DFT results

We ran PBEsol on HSE06 geometries on interstitial H (charge -1; 2.3 Å into the amorphous SiO2 from the interface; nearest its centre are H at 0.0 Å, Si at 1.5 Å and O at 2.4 Å) in a stack of amorphous HfO2 on amorphous SiO2 (remark: atoms' shifts narrowly missed their lab check; one small model of the interface) and found that its defect-induced initial-state O 1s core-level shift for one atom 2.7 Å from the defect center is -0.48 eV and its defect-induced initial-state O 1s core-level shift for one atom 2.8 Å from the defect center is -0.24 eV.